Computed values

Formula  Space group  observed  Functional  Result
Cs2RbGaO3  C2/m  -  r2SCAN shifted to the HSE06 gap  principal refractive index at 589 nm (32° from a) 1.77; real part of the refractive index for E ∥ b at 589 nm 1.81; n (λ = 589 nm, E at 48° to c) 1.83
Bi1 Co1 O5 Zn1  P2_1/c  -  r2SCAN+U shifted to the HSE06 gap  n(589 nm) nearly ⊥ bc 2.37; n (λ = 589 nm, E at 4° to c) 2.62; real part of the refractive index for E ∥ b at 589 nm 2.71
C13H9NO3  P-1  -  r2SCAN+rVV10 shifted to the HSE06 gap  n (λ = 589 nm, E at 13° to b) 1.61; principal refractive index at 589 nm (30° from a) 1.91; n (λ = 589 nm, E at 21° to c) 2.33
F6 Pb2 Zn1  P4_2/ncm  -  r2SCAN shifted to the HSE06 gap  ordinary-ray index of refraction at a wavelength of 589 nm 1.78; refractive index n in the crystallographic c direction at λ = 589 nm 1.75
Br6 Li2 Po1  P-31m  -  r2SCAN+rVV10 shifted to the HSE06 gap  ordinary-ray index of refraction at a wavelength of 589 nm 2.45; refractive index n in the crystallographic c direction at λ = 589 nm 2.36
RaNi2S4  P21/m  -  r2SCAN shifted to the HSE06 gap  RI (λ = 589 nm, ⊥ ab plane) 3.02; real part of the refractive index for E ∥ b at 589 nm 3.35; refractive index for 589 nm light polarised parallel to the a-axis 3.90
YNpCl6  C2  -  r2SCAN+rVV10 shifted to the HSE06 gap  RI at 589 nm (close to the ab-plane normal) 1.71; principal refractive index at 589 nm (5° from a) 1.75; real part of the refractive index for E ∥ b at 589 nm 1.79
Ag1 Co1 F5  C2/c  -  r2SCAN+U shifted to the HSE06 gap  n (λ = 589 nm, E at 49° to c) 1.61; principal refractive index at 589 nm (24° from a) 1.87; real part of the refractive index for E ∥ b at 589 nm 2.11
C18H20N8NiO2  P-1  -  r2SCAN+rVV10 shifted to the HSE06 gap  principal refractive index at 589 nm (29° from a) 1.61; n (λ = 589 nm, E at 6° to b) 1.78; n (λ = 589 nm, E at 31° to c) 1.88
Ga6 O14 Sr5  P2_1/c  -  r2SCAN shifted to the HSE06 gap  real part of the refractive index for E ∥ b at 589 nm 1.78; n(589 nm) nearly ⊥ bc 1.78; n (λ = 589 nm, E at 6° to c) 1.80
Au1 La1 O1  R-3m  -  r2SCAN shifted to the HSE06 gap  ordinary-ray index of refraction at a wavelength of 589 nm 3.61; refractive index n in the crystallographic c direction at λ = 589 nm 4.12
As2 Cs1 O8 Ta1  C2/m  -  r2SCAN shifted to the HSE06 gap  real part of the refractive index for E ∥ b at 589 nm 1.72; refractive index for 589 nm light polarised parallel to the a-axis 1.74; RI (λ = 589 nm, ⊥ ab plane) 1.76
Br12 Mn5 Ni1  C2/m  -  r2SCAN+U+rVV10 shifted to the HSE06 gap  RI (λ = 589 nm, ⊥ ab plane) 1.96; refractive index for 589 nm light polarised parallel to the a-axis 2.02; real part of the refractive index for E ∥ b at 589 nm 2.02
rutile-type ZrO2  P42/mnm  ZrO2 (phase not stated): refractive index 2.1 (at 633 nm), refractive index 2.2 (mean index)  r2SCAN shifted to the HSE06 gap  ordinary-ray index of refraction at a wavelength of 589 nm 2.07; refractive index n in the crystallographic c direction at λ = 589 nm 2.18
C8H12BClN4Se2Zn  P-1  -  r2SCAN+rVV10 shifted to the HSE06 gap  n (λ = 589 nm, E at 22° to b) 1.78; n (λ = 589 nm, E at 29° to c) 1.88; principal refractive index at 589 nm (49° from a) 2.07
OsSbS  P21/c  -  r2SCAN shifted to the HSE06 gap  principal refractive index at 589 nm (6° from a) 4.33; RI at 589 nm (close to the ab-plane normal) 4.58; real part of the refractive index for E ∥ b at 589 nm 5.04
Cl4 Co1 Cs1 K1  P2_1/m  -  r2SCAN+U+rVV10 shifted to the HSE06 gap  principal refractive index at 589 nm (37° from a) 1.67; real part of the refractive index for E ∥ b at 589 nm 1.67; n (λ = 589 nm, E at 14° to c) 1.68
Br7 Cs2 K1 Sn2  I4/mmm  -  r2SCAN+rVV10 shifted to the HSE06 gap  ordinary-ray index of refraction at a wavelength of 589 nm 2.57; refractive index n in the crystallographic c direction at λ = 589 nm 2.30
B2 Cl8 Cs1 Na1  P-3  -  r2SCAN+rVV10 shifted to the HSE06 gap  ordinary-ray index of refraction at a wavelength of 589 nm 1.71; refractive index n in the crystallographic c direction at λ = 589 nm 1.70
InSiO3  P-31m  -  r2SCAN shifted to the HSE06 gap  ordinary-ray index of refraction at a wavelength of 589 nm 1.84; refractive index n in the crystallographic c direction at λ = 589 nm 1.99
YBi2ScO6  R3  -  r2SCAN shifted to the HSE06 gap + spin-orbit coupling  ordinary-ray index of refraction at a wavelength of 589 nm 2.39; refractive index n in the crystallographic c direction at λ = 589 nm 2.33
Ag3Rh2NpS6  C2/m  -  r2SCAN shifted to the HSE06 gap  real part of the refractive index for E ∥ b at 589 nm 3.53; n (λ = 589 nm, E at 35° to c) 3.77; principal refractive index at 589 nm (20° from a) 3.87
K1 Sc1 Se2  R-3m  -  r2SCAN+rVV10 shifted to the HSE06 gap  ordinary-ray index of refraction at a wavelength of 589 nm 2.66; refractive index n in the crystallographic c direction at λ = 589 nm 2.40
Cd2 Na1 O4 Tl1  I4/mmm  -  r2SCAN shifted to the HSE06 gap  ordinary-ray index of refraction at a wavelength of 589 nm 2.61; refractive index n in the crystallographic c direction at λ = 589 nm 2.51